Calculations on Be₂MgSe₅Zn₂ (C2, No. 5) with r²SCANh yield a calculated minimum direct band gap of 3.69 eV, a density ρ of 4.51 g/cm³ and an E_compound − E_competing phases of 28 meV atom⁻¹.

Calculations on GdNaS₃Zn (Cmcm, No. 63) with DFT (PBE) yield a magnetic moment per atom of 0.00 μ_B/atom.

With r²SCAN+rVV10, we obtain for SrSO₄·H₂O (C2/c, No. 15) a calculated band gap of 5.65 eV.

Experiment gives C2N2Ni (phase not stated) a formation enthalpy of 30.5 kcal/mol (298 K, precipitated). With DFT (r2SCAN), we obtain for C₂N₂Ni (Fmm2, No. 42) an E_f of 0.29 eV per atom.

Calculations on Hg2OBr (C2/c) with hybrid DFT (HSE06) yield a calculated minimum direct band gap of 2.68 eV.

Calculations on AsLi₅Se (R3m, No. 160) with r²SCAN+rVV10 yield an E_f of -1.04 eV per atom.

Calculations on ordered K₀.₅Li₀.₅F (C2/c, No. 15) with hybrid DFT (HSE06) yield a calculated band gap of 8.65 eV.

Calculations on PdAu3Bi2 (R-3m) with DFT (PBE) yield a density ρ of 14.35 g/cm³, an E_compound − E_competing phases of 54 meV atom⁻¹, an atomization energy per atom of 3.06 eV per atom and a Fermi-level density of states of 0.57 per eV per atom.

Calculations on LiNaO₆P₂ (C2, No. 5) with hybrid DFT (HSE06) yield a calculated minimum direct band gap of 7.23 eV, a density ρ of 2.25 g/cm³ and an E_compound − E_competing phases of 48 meV atom⁻¹.

Calculations on Cu₂MnTe₂ (P4̄m2, No. 115) with r²SCAN+rVV10 yield a magnetic moment per atom of 0.00 μ_B/atom.

With DFT (r2SCAN), we obtain for Na2YTl (Fm-3m) a density ρ of 5.45 g/cm³, an atomization energy per atom of 2.00 eV per atom and a Fermi-level density of states of 0.208 per eV per atom.

Calculations on Sc6Tl2B (P-3m1) with DFT (r2SCAN) yield a volume per atom of 21.6 Å3/atom.

Calculations on As₂Zn (I4₁22, No. 98) with DFT (r2SCAN) yield an E_compound − E_competing phases of 82 meV atom⁻¹.

Calculations on TiVS2 (P-3m1) with DFT (PBE) yield a density ρ of 4.75 g/cm³, an E_compound − E_competing phases of 77 meV atom⁻¹, an atomization energy per atom of 5.36 eV per atom and a Fermi-level density of states of 0.65 per eV per atom.

Calculations on Pt₂Si₂Y (P4/nmm, No. 129) with DFT (PBE) yield a density ρ of 10.20 g/cm³, an E_compound − E_competing phases of -56 meV atom⁻¹, an atomization energy per atom of 5.97 eV per atom and a Fermi-level density of states of 0.49 per eV per atom.

Calculations on LuCo4P3 (P4/mmm) with DFT (PBE) (remark: metallic, and in good metals electrons carry most of the heat) yield a Debye velocity v_D of 3.92 km/s, a maximum sound velocity over all directions of 6.37 km/s, a slowest speed of sound in any crystal direction of 3.33 km/s, a longitudinal acoustic impedance of the polycrystalline aggregate of 51.5 MRayl and a minimum lattice thermal conductivity at 300 K (Cahill model) of 1.15 W/(m·K).